With PET-OMat-S (machine-learned potential), we obtain for TaCo (Pm-3m, #221) (remark: not the ground state) a modulus of rigidity (Hill average) of 49.36 GPa, a Young's modulus (Voigt–Reuss–Hill average) of 136.6 GPa, a single-crystal elastic constant C11 of 234.8 GPa, a single-crystal elastic constant C12 of 175.3 GPa, a single-crystal elastic constant C44 of 69.33 GPa and a Poisson's ratio (Hill) of 0.383.
Calculations on PbSiP₂ (P3m1, #156) (+1.6% biaxial strain in the (0001) plane, other dimensions held) with PBE+D3(BJ) yield a total energy per atom referenced to zero strain of 5.052 meV per atom and an average in-plane stress (tensile positive) of 1.971 GPa.
With PBE+D3, we obtain for CdZnS₂ (P3m1, #156) (remark: doubtful: it includes the strain energy of another functional's geometry) an E_f of -0.78 eV/atom.
Calculations on tetragonal molybdenum monoboride (+3% uniaxial strain along [100]) with PET-MAD-S 1.6 (machine-learned potential) yield a total energy per atom referenced to zero strain of 10.05 meV per atom and a stress along the uniaxial loading direction (positive for tension) of 10.23 GPa.